DFT results

Calculations on the etch step (*Si)GeF3 + F(g) → *Si• + GeF4(g) (F• breaking the last Ge-Si back bond, from the Ge side; once the site has reacted with 2 F2; Ge in place of the reacting Si atom) on F-terminated Si(100)-(2×1), one F per dimer atom (cell area 1.18 nm²) with rev-vdW-DF2//r2SCAN+rVV10 (remark: r2SCAN+rVV10 missed its lab check on barriers; its electronic state is in doubt; no saddle was found; semilocal DFT tends to lower or remove radicals' barriers) yield an overall activation energy with desorption included, taken as the largest climb from any state to a later one of 0.42 eV.
Calculations on migration of the C atom deeper into TaSi2 at its Si-terminated (10-12) surface (1.0 carbon atoms nm⁻², surface to subsurface (depth ≤ 2.15 Å), most stable site in each region) with r2SCAN+rVV10 on rescaled rev-vdW-DF2 geometries (remark: not checked against measurements) yield an overall activation barrier Ea (not ZPE-corrected) of 1.05 eV.